Zn<sub>4</sub>OTe<sub>3</sub> [#215]
functional: HSE06
remark: doubtful
theoretical band gap E<sub>g</sub>: 0.30 eV

RuTiLiAs [#216]
functional: LDA
lowest zone-center optical phonon frequency (negative if imaginary): 208.5 cm⁻¹

VW<sub>2</sub>Si<sub>2</sub> [#127]
functional: PBEsol
K<sub>0</sub>: 242 GPa

Pd<sub>2</sub>Au<sub>3</sub> [#71]
functional: rev-vdW-DF2
DOS within ~0.2 eV of E<sub>F</sub>: 0.402 states/eV per atom

hexagonal BaBr2 [P-62m], +1.5% uniaxial strain along [1-100]
functional: GW (G₀W₀@r2SCAN)
theoretical band gap E<sub>g</sub>: 6.04 eV

MgAuCa<sub>2</sub> [#123]
functional: HISS+SOC
remark: without LO-TO splitting
highest phonon wavenumber at q = 0 (without LO–TO splitting): 254 cm⁻¹

Au<sub>3</sub>AgTa<sub>6</sub> [#38]
functional: PBEsol
mean atomic volume: 17.2 Å³ per atom

MgCaSr<sub>2</sub>O<sub>4</sub> [#65]
functional: HSE06
remark: doubtful: it includes the strain energy of another functional's geometry
mixing energy relative to Ca<sub>3</sub>MgO<sub>4</sub> and Sr<sub>3</sub>MgO<sub>4</sub> in the Cmmm structure: 58.54 meV atom⁻¹

chalcopyrite zinc silicon nitride
functional: PBEsol
formation energy per atom: -0.92 eV/atom

ZrSi2CGe2 [Imm2]
functional: PBEsol
theoretical band gap E<sub>g</sub>: 0.00 eV

MgPb2S3 [Immm]
functional: MACE-MPA-0 (machine-learned potential)
K<sub>0</sub>: 53 GPa

Ta<sub>3</sub>Se<sub>2</sub> [#139]
functional: rVV10
formation energy per atom: -0.43 eV/atom

CaAl2La [Fm-3m]
functional: HSE06
remark: doubtful: it includes the strain energy of another functional's geometry
formation energy per atom: -0.32 eV/atom

Y<sub>3</sub>CdN [#221]
functional: TM
mean atomic volume: 22.2 Å³ per atom

Li2SiTe3 [Cc]
functional: r2SCAN
lowest zone-center optical phonon frequency (negative if imaginary): 39.45 cm⁻¹
mean clamped-ion dielectric constant: 5.972
direction-averaged n(0): 2.444

hexagonal C40 titanium disilicide
functional: r2SCAN
lowest zone-center optical phonon frequency (negative if imaginary): 148.8 cm⁻¹

ordered Ca<sub>5</sub>Mg<sub>0.5</sub>Cd<sub>0.5</sub> [#139]
functional: PBEsol
lowest zone-center optical phonon frequency (negative if imaginary): 51.33 cm⁻¹

RhAuF<sub>4</sub> [#65]
functional: optB88-vdW
remark: doubtful: it relaxed to a cell whose proportions differ from the given one's by over 8%
theoretical band gap E<sub>g</sub>: 0.00 eV

TiPd2O6 [P-31m]
functional: r2SCAN
remark: doubtful
static ε<sub>r</sub>: 42.3

LaSc3N4 [P-43m], on the lattice of YSc3N4
functional: MN15
theoretical band gap E<sub>g</sub>: 4.62 eV

Sc<sub>5</sub>LaO<sub>9</sub> [#8], -0.8% axial strain in the [010] direction
functional: r2SCAN
remark: without LO-TO splitting
highest phonon wavenumber at q = 0 (without LO–TO splitting): 678 cm⁻¹

Cs3RbAu2Bi2 [Pm]
functional: r2SCAN
effective mass of electrons: 0.24 m_e

ZrGeO4 [Cmmm], -3% biaxial strain in the (001) plane
functional: GAM
strain energy per atom: 22.80 meV atom⁻¹
mean in-plane normal stress in the tension-positive convention: -10.48 GPa

AgLa<sub>5</sub> [#123], (110)-plane biaxial strain: +3%
functional: optB88-vdW
DOS within ~0.2 eV of E<sub>F</sub>: 1.565 states/eV per atom
strain energy per atom: 7.696 meV atom⁻¹
mean in-plane normal stress in the tension-positive convention: 1.162 GPa

Cd<sub>2</sub>Ca<sub>3</sub>Sb<sub>4</sub> [#12]
functional: r2SCAN
average distance from the Sb site to its first coordination shell: 3.079 Å

Ta2MoGa [P4/mmm]
functional: optB88-vdW
remark: doubtful
average Fermi velocity: 3.702 10⁵ m/s

Al2TeSe4 [I4/m]
functional: PBEsol+D3(BJ)
static ε<sub>r</sub>: 17.7

Zn5S3SeTe [R3m], +1.5% biaxial strain in the (10-10) plane
functional: PET-OMat-S (machine-learned potential)
remark: without LO-TO splitting
highest phonon wavenumber at q = 0 (without LO–TO splitting): 308 cm⁻¹

Y<sub>3</sub>TeS<sub>2</sub> [#164]
functional: PBEsol
DOS within ~0.2 eV of E<sub>F</sub>: 0.514 states/eV per atom
directionally averaged bare plasma frequency: 4.136 eV
Drude plasma frequency for light polarized in the basal plane: 4.419 eV
free-carrier plasma energy in the c direction: 3.501 eV
orientationally averaged ρλ figure of merit: 16.37 10⁻¹⁶ Ω m²
in-plane ρλ product: 14.74 10⁻¹⁶ Ω m²

In<sub>2</sub>AgAuNi [#156]
functional: HSE06
theoretical band gap E<sub>g</sub>: 0.00 eV

BiRuTa [#216]
functional: TASK
effective mass of electrons: 0.21 m_e

HfTiOS [P-3m1]
functional: MACE-MPA-0 (machine-learned potential)
second-order elastic constant C<sub>44</sub>: 94.09 GPa
ν<sub>VRH</sub>: 0.344
aggregate compressional wave velocity V<sub>P</sub>: 6.029 km s⁻¹
isotropic aggregate V<sub>S</sub>: 2.939 km s⁻¹
elastic Debye temperature θ<sub>D</sub>: 412.0 K